Q: What does PET-OMat-S (machine-learned potential) give for an indium-on-cadmium substitution (In_{Cd}) in CdTe (cadmium telluride) (space group P3m1, no. 156) (substitution level 1/18)?
A: The energy of substitution is 0.46 eV.

Task: estimate the SevenNet-0 (machine-learned potential) result for an indium-on-magnesium substitution (In_{Mg}) in spinel MgRh2O4 (substitution level 1/8).
Answer: energy of substitution 2.55 eV

Q: What does r2SCAN+D3(BJ)-ATM give for a carbon-on-nitrogen substitution (C_{N}) (site 2 of 4) in ordered Mo0.5W0.5N (space group P3m1, no. 156) (substitution level 1/16)?
A: The energy of substitution is 0.19 eV.

Task: estimate the DFT (r2SCAN) result for a bismuth-on-tellurium substitution (Bi_{Te}) in CdHgSTe (space group R3m, no. 160) (substitution level 1/7) (remark: doubtful: it includes the strain energy of another functional's geometry).
Answer: energy of substitution 1.85 eV

Task: estimate the MACE-MPA-0 (machine-learned potential) result for a cobalt-on-gallium substitution (Co_{Ga}) in ordered Sc0.75Ga0.25N (space group R-3m, no. 166) (substitution level 1/4).
Answer: energy of substitution 1.50 eV

Task: estimate the DFT-LDA result for Co substituting for Pt in fluorite-type PtGa2 (space group Fm-3m) (1 in 8) (remark: doubtful: it includes the strain energy of another functional's geometry).
Answer: energy of substitution 1.07 eV

Task: estimate the DFT-LDA result for a niobium-on-molybdenum substitution (Nb_{Mo}) in WMoS2Se2 (space group P-6m2, no. 187) (substitution level 1/4) (remark: doubtful: it includes the strain energy of another functional's geometry).
Answer: energy of substitution -0.79 eV

Task: estimate the PET-OMAD-S (machine-learned potential) result for a silicon-on-aluminum substitution (Si_{Al}) (10-fold site) in intermetallic RuCuAl4 (space group R-3m, no. 166) (substitution level 1/16).
Answer: energy of substitution -0.76 eV

Q: What does PBEsol+D3(BJ) give for Pb substituting for Li (9-fold site) in hexagonal Li3Sb (space group P63/mmc) (1 in 18)?
A: The energy of substitution is 1.80 eV.

Q: What does PET-MAD-S 1.6 (machine-learned potential) give for As substituting for S in WSSe (space group P-3m1) (under +1.5% of biaxial strain in the (0001) plane (on the ordered crystal's own axes), 1 in 8) (remark: doubtful: it includes the strain energy of another functional's geometry)?
A: The energy of substitution is 1.72 eV.

Q: What does PET-OMat-S (machine-learned potential) give for an antimony-on-tellurium substitution (Sb_{Te}) in ordered SnS1.5Te0.5 (space group P3m1, no. 156) (substitution level 1/4) (remark: doubtful: it includes the strain energy of another functional's geometry)?
A: The energy of substitution is -0.07 eV.

Q: What does PET-OMat-S (machine-learned potential) give for a lithium-on-zinc substitution (Li_{Zn}) (next to 12 Zn) in intermetallic MoZn7 (space group Fm-3m, no. 225) (substitution level 1/28)?
A: The energy of substitution is -1.04 eV.

Q: What does PW91 give for W substituting for Ti in Hf2TiCN2 (space group I4mm) (1 in 5) (remark: doubtful: it includes the strain energy of another functional's geometry)?
A: The energy of substitution is 3.03 eV.

Q: What does DFT (PBE) give for a copper-on-silicon substitution (Cu_{Si}) (site 3 of 3) in ordered PtGe0.25Si0.75 (space group Pm, no. 6) (substitution level 1/12)?
A: The energy of substitution is 0.29 eV.

Task: estimate the DFT (PBE) result for a hydrogen-on-oxygen substitution (H_{O}) in MnO2 (manganese dioxide) (space group P4_2nm, no. 102) (substitution level 1/24).
Answer: energy of substitution 2.61 eV

Task: estimate the DFT (r2SCAN) result for Se substituting for As (site 4 of 4) in GaAlAs2 (space group P1) (1 in 16) (remark: doubtful).
Answer: energy of substitution 0.72 eV

Q: What does DFT (PBEsol) give for Ta substituting for Nb in NbVO5 (space group Cm) (1 in 4)?
A: The energy of substitution is -0.56 eV.

Task: estimate the r2SCAN+D4 result for Cl substituting for S in GaS (space group R-3m) (under +2.4% of biaxial strain in the (0001) plane, 1 in 32) (remark: doubtful).
Answer: energy of substitution 1.39 eV

Task: estimate the DFT (r2SCAN) result for a vanadium-on-mercury substitution (next to 4 Te) in Hg3STe2 (space group P3m1, no. 156) (substitution level 1/12).
Answer: energy of substitution -0.18 eV

Task: estimate the DFT (PBE) result for a nitrogen-on-oxygen substitution (N_{O}) (site 1 of 6) in MgZn5O6 (magnesium zinc oxide) (space group P3m1, no. 156) (substitution level 1/24).
Answer: energy of substitution 5.64 eV

Q: What does MACE-MPA-0 (machine-learned potential) give for a niobium-on-zirconium substitution (Nb_{Zr}) in HfZrTi2N4 (hafnium zirconium titanium nitride) (space group Pmmm, no. 47) (substitution level 1/4)?
A: The energy of substitution is 1.16 eV.

Task: estimate the SevenNet-l3i5 (machine-learned potential) result for a cadmium-on-aluminum substitution (Cd_{Al}) (site 1 of 2) in AlF3 (aluminum fluoride) (space group Cmcm, no. 63) (substitution level 1/6).
Answer: energy of substitution 7.95 eV

Task: estimate the DFT (PBE) result for Sn substituting for Al (next to 8 Al and 4 Cu) in CuAl3 (space group C2/m) (1 in 27) (remark: doubtful: it includes the strain energy of another functional's geometry).
Answer: energy of substitution 0.79 eV

Q: What does DFT (PBEsol) give for Ga substituting for Si (site 3 of 4) in SnSi4C5 (space group P3m1) (1 in 12)?
A: The energy of substitution is 2.00 eV.

Task: estimate the DFT (PBEsol) result for Al substituting for Zn (site 3 of 3) in Mg2Zn3O5 (space group Cm) (1 in 9) (remark: doubtful: it relaxed to a cell whose proportions differ from the given one's by over 8%).
Answer: energy of substitution -2.60 eV

Q: What does DFT (PBEsol) give for a lead-on-aluminum substitution (Pb_{Al}) in GaAlB4N6 (space group Cm, no. 8) (substitution level 1/6) (remark: doubtful: it includes the strain energy of another functional's geometry)?
A: The energy of substitution is 9.98 eV.

Q: What does DFT (PBE) give for a bismuth-on-selenium substitution (Bi_{Se}) (site 1 of 2) in ordered PbS0.25Se0.75 (space group R-3m, no. 166) (substitution level 1/12) (remark: doubtful: it includes the strain energy of another functional's geometry)?
A: The energy of substitution is 2.19 eV.

Q: What does DFT (r2SCAN) give for a hafnium-on-tantalum substitution (Hf_{Ta}) in TiTaSi2 (titanium tantalum silicide) (space group P-6m2, no. 187) (substitution level 1/9)?
A: The energy of substitution is -0.10 eV.

Task: estimate the DFT (PBE) result for a vanadium-on-molybdenum substitution in intermetallic TiMoCoAl5 (space group P4/mmm, no. 123) (substitution level 1/4).
Answer: energy of substitution 0.19 eV

Q: What does DFT (PBE) give for Zr substituting for Ti in TiWSi4 (space group F222) (1 in 6) (remark: doubtful: it includes the strain energy of another functional's geometry)?
A: The energy of substitution is 0.35 eV.

Task: estimate the PW91 result for a bismuth-on-arsenic substitution (Bi_{As}) (next to 4 Ga) in ordered Ga0.75Al0.25As (space group Amm2, no. 38) (substitution level 1/16) (remark: doubtful: it includes the strain energy of another functional's geometry).
Answer: energy of substitution 1.16 eV

Q: What does PET-MAD-S 1.6 (machine-learned potential) give for an iodine-on-tellurium substitution (I_{Te}) (site 3 of 5) in Ge2InSbTe5 (space group P3m1, no. 156) (substitution level 1/20) (remark: doubtful: it includes the strain energy of another functional's geometry)?
A: The energy of substitution is 0.04 eV.